Sr2TiGeO6 [Fm-3m], lattice parameters set to Sr2HfGeO6 values
functional: DFT (LDA)
remark: doubtful
hole effective mass (harmonic mean over directions): 1.141 m0

titanium(IV) chloride [P2/c]
functional: r2SCAN+rVV10
remark: doubtful
hole effective mass (harmonic mean over directions): 2.106 m0